Simulation summary

formula	space group	system	method	result
TaMnPt2	I4/mmm	-	hybrid DFT (HSE06)	D(E) averaged from about 0.4 eV below to about 0.4 eV above E_F 0.415 states/eV per atom; spin polarization near the Fermi level -42.68 %; highest spin magnetic moment among all atomic sites 3.909 μ_B
Co5Pt6Ni	Immm	neutral Ni-on-Co antisite (Ni_Co) (site 2 of 3), 36-atom cell	DFT (r2SCAN)	D(E) averaged from about 0.4 eV below to about 0.4 eV above E_F 0.808 states/eV per atom; spin polarization near the Fermi level -59.80 %; M_tot per cell 39.8 μ_B; highest spin magnetic moment among all atomic sites 2.209 μ_B
Ca4Au3Zn	Pmm2	-	r²SCAN+rVV10	D(E) averaged from about 0.4 eV below to about 0.4 eV above E_F 0.554 states/eV per atom
Co4PdNi	P-6m2	neutral Co vacancy (next to 9 Co and 3 Pd), 54-atom cell	DFT (r2SCAN)	D(E) averaged from about 0.4 eV below to about 0.4 eV above E_F 0.732 states/eV per atom; spin polarization near the Fermi level -59.81 %; highest spin magnetic moment among all atomic sites 2.019 μ_B